calcite LuBO3 (space group R-3c), gap: HSE06, wavelength: 470, thickness: 500
functional: r²SCAN with independent particles and HSE06's gap, at 470 nm
refractive index at 470 nm (for photon energies below the direct gap): 1.805
birefringence Δn at 470 nm for a photon energy below the direct gap: 0.057